Calculated properties

With DFT-PBEsol, we obtain for iron-site chromium (site 3 of 6) in tetragonal Fe6PtPdNi2 [P4mm, tetragonal] (8.33% Cr) (remark: doubtful) a D(E) averaged from about 0.4 eV below to about 0.4 eV above EF of 1.012 states/eV per atom, a DOS spin polarization near EF of -38.92 %, a total spin moment ms of the cell of 29.2 Bohr magnetons and a max. atomic spin moment ms of 2.804 Bohr magnetons.

With DFT (r2SCAN), we obtain for iridium-site cadmium (next to 3 Ir and 7 Si) in monoclinic Ir4Si5 [P21/m, monoclinic] (1 in 16) a D(E) averaged from about 0.4 eV below to about 0.4 eV above EF of 0.154 states/eV per atom.

With DFT (LDA), we obtain for an isolated sheet of monoclinic ZrBrCl [P21/m, monoclinic] (2 layers) a hole eff. mass (directional harmonic avg.) of 0.793 m_e.

Calculations on a neutral potassium self-interstitial in tetragonal Rb2K2OBr2 [I4/mmm, tetragonal] (35-atom cell) with DFT (r2SCAN) yield a displacement d_max of the most displaced host atom of 0.490 angstrom.

With MACE-MPA-0 (machine-learned potential), we obtain for the (1 0 0) surface plane of tetragonal Cs2IrClBr5 [I4mm, tetragonal] (11.0 Å film) a surface energy of 0.08 J m-2.

Calculations on a neutral carbon vacancy defect (site 2 of 2) in hexagonal Zr4AlC3 [P63/mmc, hexagonal] (48-atom cell, from the pure elements) with DFT (r2SCAN) yield a defect formation enthalpy ΔHf of 2.73 eV.

Calculations on monoclinic Sr2Ni4SiGe [P21/m, monoclinic] with DFT-PBEsol yield an average volume per atom of 18.4 Å³/atom.

With DFT-PBEsol, we obtain for CsRbNbVN4 [F-43m] an average volume per atom of 19.5 Å³/atom.

Calculations on the (11-20) surface of B5PAs3Sb [R3m] (6.8 Å film) with r2SCAN+D3(BJ)-ATM yield an electron affinity (EA) of 4.72 eV.

With PET-OMat-S (machine-learned potential), we obtain for the (1 1 1) surface plane of cubic Cs2UBr6 [Fm-3m, cubic] (12.7 Å film) a surface energy of 0.03 J m-2.

Calculations on the (110) surface of Pt3Cu [P4/mmm] (9.7 Å film) with vdW-DF2 (remark: doubtful: it includes the strain energy of another functional's geometry) yield a surface energy of 1.20 J m-2.

With MACE-MPA-0 (machine-learned potential), we obtain for the (0001) surface of Rh2Pd [P-3m1] (19.8 Å film) a surface energy of 2.08 J m-2.